Cr<sub>2</sub>Fe<sub>6</sub>P<sub>3</sub> [Pmmn, #59] was studied in DFT (PBE), where its cell parameter a equals 3.533 Å, its b lattice parameter equals 12.52 Å and its unit cell dimension c equals 5.584 Å.